Computed values

r2SCAN+U gives Sr2AlVO5 (Ima2) a mean vibrational wavenumber of the Sr sublattice of 147 cm⁻¹, a mean vibrational wavenumber of the Al sublattice of 488 cm⁻¹, a mean vibrational wavenumber of the V sublattice of 288 cm⁻¹ and a mean vibrational wavenumber of the O sublattice of 419 cm⁻¹.
r²SCAN predicts that Mg2Si2AsP3 (C2) has a mean vibrational wavenumber of the Mg sublattice of 244 cm⁻¹, a mean vibrational wavenumber of the Si sublattice of 349 cm⁻¹, a mean vibrational wavenumber of the As sublattice of 171 cm⁻¹ and a mean vibrational wavenumber of the P sublattice of 291 cm⁻¹.
r2SCAN+U predicts that Ba4Mn2O7 (Cmce) has a mean vibrational wavenumber of the Ba sublattice of 109 cm⁻¹, a mean vibrational wavenumber of the Mn sublattice of 283 cm⁻¹ and a mean vibrational wavenumber of the O sublattice of 343 cm⁻¹.
r²SCAN predicts that BaMnSi2S6 (C2/c) has a mean vibrational wavenumber of the Ba sublattice of 84 cm⁻¹, a mean vibrational wavenumber of the Mn sublattice of 123 cm⁻¹, a mean vibrational wavenumber of the Si sublattice of 375 cm⁻¹ and a mean vibrational wavenumber of the S sublattice of 241 cm⁻¹.